At the r2SCAN + SOC + Boltzmann transport with a constant relaxation time level, La3Pt4Zn4 in Immm (r2SCAN-optimized geometry with lattice parameters a < b < c) (remark: the same calculation in r2SCAN missed its lab check on Hall coefficients for a constant mean free path; the mean Hall coefficient's sign depends on the scattering that is assumed; so anisotropic that a polycrystal's value can lie far from the mean) shows an ordinary weak-field Hall coefficient at 295 K (negative if electron-like) (field along a) of 7.97 ×10⁻¹⁰ m³/C, an ordinary weak-field Hall coefficient at 295 K (negative if electron-like) (field along b) of 2.09 ×10⁻¹⁰ m³/C, an ordinary weak-field Hall coefficient at 295 K (negative if electron-like) (field along c) of 0.625 ×10⁻¹⁰ m³/C and an ordinary weak-field Hall coefficient at 295 K (negative if electron-like) (averaged over directions) of 3.56 ×10⁻¹⁰ m³/C.

According to HSE, a Si vacancy with added 2 H near the interface of SiO2 on 4H-SiC(11-20) (d = 2.3 Å into 4H-SiC from interface 1) (remark: one site in one model; not checked against measurements) has a binding energy (positive if bound) relative to 2 separate atoms of interstitial H 6.8 Å into the 4H-SiC (Fermi level at the CBM of 4H-SiC) of 6.11 eV.

According to HSE, an N vacancy near the interface of Al2O3 on GaN(0001) (6.1 Å into the GaN from interface 2, the N face, (000-1), of GaN against Al2O3, at a site bonded to 4 Ga, Fermi level at the VBM of GaN, against N2 molecules) (remark: one site in one model; not checked against measurements) has a formation energy (charge +2) of 0.52 eV, a formation energy (charge +1) of 1.06 eV, a formation energy (charge 0) of 4.10 eV and a formation energy (charge -1) of 7.22 eV.

At the r2SCAN+rVV10 level, wurtzite AlN co-doped with Li (8.33% of cation sites) and Si (16.7% of cation sites) (zero stress, one Al36Si8Li4N48 special quasirandom structure (SQS)) shows an effective coordination number of N of 3.8 and a mean bond length of N of 1.860 Å.

At the GGA-PBEsol level, Sn on the Ni site at the (110) twin boundary in MnP-type NiSi (solute coverage of 1.47 nm⁻²) (remark: not checked against measurements) shows a segregation energy from the same sort of site in bulk NiSi (negative if bound) (most stable site) of -0.77 eV.

At the rev-vdW-DF2 level, lone Cs atom on a substrate-free pristine 1H-TaS2 single layer (at its final position after adsorption) shows a Bader charge of Cs of 0.89 e, a Hirshfeld moment of Cs of 0.00 μB, a net spin moment of 0 μB and a shortest Cs-S distance of 3.35 Å.

At the r²SCAN level, Pt in Fm-3m (shear plane (110), shear direction [001], remaining stresses zero) (remark: a lower, probably false magnetic state was set aside) shows a shear modulus (at small strain) of 51 GPa.

At the rev-vdW-DF2 level, the reaction SiCH3* → CH3* + Si* on Si-terminated CoSi2(111) precovered with 16.1 Si per nm² (simulation cell of 1.12 nm² in the surface plane) (remark: this method missed its lab check on clean surfaces' barriers) shows an activation barrier from the adsorbed reactant of 1.84 eV, a reverse activation barrier from the separately adsorbed products of 2.14 eV and an energy of the transition state less that on the clean surface, both relative to the gas of 1.11 eV.

At the DD-PBE0 on HSE06 geometries level, a vacant strontium site adjacent to a hydrogen interstitial (Va_Sr–H_i) in tetragonal SrTiO3 in I4/mcm (charge 0, spin 1/2, about C1 symmetry, nucleus: O with 2 Ti at 1.88 to 2.09 Å and 2 Sr at 2.67 to 2.68 Å, 2.66 Å from the atom with the most spin) (remark: this charge is never the stable one; some of the distortion may be the host's own) shows an isotropic ¹⁷O hyperfine coupling a of -8.66 MHz, an axial ¹⁷O hyperfine coupling b (A∥ = a + 2b) of -13.4 MHz, a quadrupole coupling eQVzz/h of ¹⁷O of -1.77 MHz and a net spin on the atom (in its Voronoi cell) of 0.081 electrons.

According to PBEsol ΔSCF on r2SCAN geometries, a tin atom occupying a gallium lattice site adjacent to a hydrogen interstitial (Sn_Ga–H_i) in wurtzite GaN in P6_3mc (charge 0, atom: N with 4 Ga at 1.92 to 1.97 Å, 2.3 Å from the defect) (remark: such values missed their lab check) has a core-level N 1s binding-energy shift (relative to the perfect crystal) of -0.25 eV.

At the r²SCAN level, slip by 1/2[1-10] on the (111) plane in Al3Sc in Pm-3m (interplanar spacing at the slip plane 2.34 Å, 2% biaxial tensile strain in the slip plane) (remark: not checked against measurements) shows a unstable stacking fault energy (also relaxed sideways) of 718 mJ/m² and a fraction of the slip at the energy's maximum (also relaxed sideways) of 0.76.

According to ωB97M-V//ωB97X-D3(BJ), the gas-phase dissociation NEt2 → CH3CH2NCH2 + CH3 (parent molecule: diethylaminyl radical) (remark: not checked against measurements) has a bond dissociation energy at 0 K of 1.04 eV.

At the RPBE//rev-vdW-DF2 level, an adlayer of atomic Cl on Si-terminated TaSi2(10-12) (1.53 nm² cell) (remark: not checked against measurements; the surface itself rearranges) shows a mean formation energy per adsorbate (7.9 per nm², against Cl2(g)) of -1.57 eV and a mean formation energy per adsorbate (11.1 per nm², against Cl2(g)) of -1.29 eV.

At the r²SCAN level, a silicon atom occupying a hafnium lattice site adjacent to an oxygen self-interstitial (Si_Hf–O_i) in monoclinic HfO2 in P2_1/c (net charge 0, at the O lattice position having 4 Hf atoms 2.14 to 2.25 Å away) (remark: such values missed their lab check) shows an initial-state O 1s binding-energy shift from the perfect crystal (one atom 0.9 Å from the defect's centre) of 2.55 eV, an initial-state O 1s binding-energy shift from the perfect crystal (one atom 2.0 Å from the defect's centre, the 4th highest in value of 4 sorts there) of 0.11 eV, an initial-state O 1s binding-energy shift from the perfect crystal (one atom 2.0 Å from the defect's centre, the 3rd highest in value of 4 sorts there) of 0.31 eV, an initial-state O 1s binding-energy shift from the perfect crystal (one atom 2.0 Å from the defect's centre, the 2nd highest in value of 4 sorts there) of 0.41 eV, an initial-state O 1s binding-energy shift from the perfect crystal (one atom 2.0 Å from the defect's centre, the highest in value of 4 sorts there) of 1.50 eV and an initial-state O 1s binding-energy shift from the perfect crystal (one atom 2.5 Å from the defect's centre, the lower in value of 2 sorts there) of -0.77 eV.

At the r2SCAN-D4//ωB97X-D3(BJ) level, the gas-phase dissociative ionization e⁻ + CF2ClCF2Cl → CF2ClCFCl⁺ + F + 2 e⁻ (parent molecule: 1,2-dichlorotetrafluoroethane) shows a thermochemical threshold energy at 0 K of 13.46 eV.

At the transition-state theory on optB88-vdW//r2SCAN+rVV10 level, the reaction benzotriazole → C6H5N3* (with its ring open) on bare W(110) surface (surface cell area 1.13 nm², p = 10 Pa) (remark: r2SCAN+rVV10 missed its lab check on sticking probabilities) shows a log10 of the net rate per site in s⁻¹, ignoring competing reactions (150 °C) of 4.4, a log10 of the net rate per site in s⁻¹, ignoring competing reactions (250 °C) of 4.3, a log10 of the net rate per site in s⁻¹, ignoring competing reactions (350 °C) of 4.3 and a log10 of the net rate per site in s⁻¹, ignoring competing reactions (450 °C) of 4.3.

At the r2SCAN+rVV10 level, Ba-doped m-Hf0.5Zr0.5O2 (P21/c), 3.12 cat% Ba, with 1.56% compensating O vacancies (on a (111) polar-phase template at +1% epitaxial strain, in its own energetically favored orientation, one Zr16Hf15BaO63 quasirandom configuration) shows an effective coordination number of Ba of 6.4, a mean bond length of Ba of 2.581 Å, an effective coordination number of Hf of 6.6, a mean bond length of Hf of 2.118 Å, an effective coordination number of Zr of 6.5 and a mean bond length of Zr of 2.132 Å.

According to ωB97X-D3(BJ), gaseous GaF3(py) (name: trifluoro(pyridine)gallium) has a Hirshfeld charge on the Ga atom of 0.60 e, a Hirshfeld charge on each F atom of -0.33 e and a Hirshfeld charge on the pyridine ligand of 0.39 e.

According to ωB97M-V//r2SCAN+rVV10, imidazole adsorbed on hydroxylated monoclinic ZrO2(-111), with 4.5 bridging OH per nm² (adsorbed without dissociation, 0.75/nm²) (remark: not checked against measurements) has an adsorption energy (negative if bound) of -1.41 eV.

At the rev-vdW-DF2 level, CH3CHOH adsorbed on ethylbenzene-precovered Ru(0001) (1.3 PhEt/nm²) (1.59 nm² cell, PhEt: ethylbenzene) (remark: this method missed its lab check on clean surfaces) shows a formation energy (against CH4(g), H2O(g) and H2(g)) of 1.41 eV.

According to HSE, a Si dangling bond (backed by three Si) near the interface of SiO2 on Si(001) under 1.5% biaxial tension (0.9 Å into the Si from interface 2) (remark: one site in one model; this method failed its lab check) has an effective correlation energy U (charge 0) of 1.07 eV.

According to r²SCAN, an O atom (bonded to 4 In; 2.99 Å from the defect) at an O vacancy holding two H (charge 0; as two H on metals; the missing O was bonded to 2 In and 2 Zn; nearest metals In at 2.1 Å, Zn at 2.2 Å, Zn at 2.3 Å, In at 2.3 Å and Zn at 3.3 Å) in amorphous In-Zn-O with In:Zn = 2:1 (remark: such values missed their lab check; a learned potential made the glass) has a quadrupole coupling C_Q of ¹⁷O of 2.35 MHz and a field-gradient asymmetry η of 0.17.

According to optB86b-vdW on r2SCAN geometries, Rh solute in NiAl in Pm-3m (Δμi ≤ 0 and vacancy E_f ≥ 0 as the only bounds on the rich limits, no limits from other compounds) (remark: the same calculation in r2SCAN missed its lab check) has an equilibrium activation energy of diffusion by Ni vacancies, from its most stable site (Ni-rich) of 3.97 eV and an equilibrium activation energy of diffusion by Ni vacancies, from its most stable site (Al-rich) of 2.90 eV.

At the r2SCAN+rVV10 level, wurtzite AlN co-doped with Mg (16.7% of cation sites) and Hf (16.7% of cation sites) ((0001) film, biaxial strain ε = 0%, one quasi-random cation arrangement in an Al32Mg8Hf8N48 cell) shows a mean Born effective charge of Al (perpendicular to c) of 2.61 e, a mean Born effective charge of Al (along c) of 2.74 e, a mean Born effective charge of Mg (perpendicular to c) of 1.84 e, a mean Born effective charge of Mg (along c) of 2.02 e, a mean Born effective charge of Hf (perpendicular to c) of 3.54 e and a mean Born effective charge of Hf (along c) of 4.00 e.

At the ωB97M-V//ωB97X-D3(BJ) level, the gas-phase dissociative electron attachment e⁻ + Hf(iPr)(OMe)3 → Hf(OMe)3⁻ + iPr (remark: not checked against measurements) shows a thermochemical threshold energy at 0 K of 2.66 eV.

At the r2SCAN ΔSCF level, an In atom (neighbours O at 2.00, 2.09, 2.15, 2.17 and 2.20 Å; nearest metal Ga at 2.82 Å) in amorphous In-Ga-Zn-O (In:Ga:Zn = 3:2:1) (quenched structure 1, no defects) (remark: not checked against measurements; a learned potential made the glass) shows a core-level In 3d binding-energy shift (relative to its element's mean in the defect-free film) of 0.10 eV.

According to a collision-limit estimate on PBE0-D3(BJ), the gas-phase reaction SnH2(C2H4) → SnH2 + C2H4 (remark: not checked against measurements) has a log10 of an upper bound on the high-pressure rate constant in s⁻¹ (200 °C) of 9.7, a log10 of an upper bound on the high-pressure rate constant in s⁻¹ (300 °C) of 10.9 and a log10 of an upper bound on the high-pressure rate constant in s⁻¹ (400 °C) of 11.7.

According to r2SCAN ΔSCF, a vacant titanium site (VTi) in anatase (TiO2) (charge -4, atom: O with 2 Ti at 1.79 to 1.80 Å, 2.3 Å from the defect) (remark: such values missed their lab check) has a core-level O 1s binding-energy shift (relative to the perfect crystal) of -0.85 eV, an initial-state part of the O 1s shift (relative to the perfect crystal) of -0.82 eV and a final-state (screening) part of the O 1s shift (relative to the perfect crystal) of -0.03 eV.

According to HSE06 on r2SCAN geometries, an O atom (neighbours Ga at 2.10 Å (which has 5 O), In at 2.16 Å (6 O), In at 2.17 Å (6 O), In at 2.28 Å (4 O); 3.08 Å from the defect) at an O vacancy (charge +1; the missing O was bonded to 4 In; nearest metals In at 2.1 Å, In at 2.2 Å, In at 2.6 Å, In at 2.6 Å and In at 3.7 Å) in amorphous In-Ga-Zn-O (In:Ga:Zn = 3:1:1) (remark: not checked against measurements; a learned potential made the glass; it may ionize in a larger cell; this form is never the stable one in HSE06) has an isotropic ¹⁷O hyperfine coupling of -64.2 MHz, a principal ¹⁷O hyperfine value (smallest in size) of -56.0 MHz, a principal ¹⁷O hyperfine value (middle in size) of -56.5 MHz and a principal ¹⁷O hyperfine value (largest in size) of -80.1 MHz.

At the ωB97M-V//ωB97X-D3(BJ) level, the gas-phase dipolar dissociation e⁻ + YI → Y⁺ + I⁻ + e⁻ (remark: not checked against measurements; a ground state's spin is unsure; spin-contaminated) shows a thermochemical threshold energy at 0 K of 6.79 eV.

According to transition-state theory on optB88-vdW//r2SCAN+rVV10 (no better than guessing on published processes), the initial uptake of bis(ethylcyclopentadienyl)ruthenium after the inhibitor bis(dimethylamino)dimethylsilane (100 Pa; a layer with a one-molecule gap in each cell wherever it stays, which leaves SiOCH with none) on TiN(111), with a full layer of O in the places of the next N, and H on one O in three versus methylated amorphous SiO2 (a model of SiOCH), with 2.8 Si-CH3 and 1.4 OH per nm² (p_precursor = 10 Pa) (remark: r2SCAN+rVV10 missed its lab check on sticking probabilities; first steps on ideal surfaces, not a film's selectivity; one patch of a glass that a learned potential made; the slab may have a lower form; this approach missed its lab check on selectivity; uptake on SiOCH may be too high; uptake on oxidised TiN is rough) has a log10 of the uptake rate on oxidised TiN over that on SiOCH (250 °C) of 3.9 and a log10 of the uptake rate on oxidised TiN over that on SiOCH (350 °C) of 2.5.

According to CCSD(T)//PBE0-D3(BJ), the gas-phase reaction LaCp3(C2H4) → LaCp3 + C2H4 (remark: not checked against measurements) has a bond dissociation enthalpy at 298 K of 35.9 kJ/mol.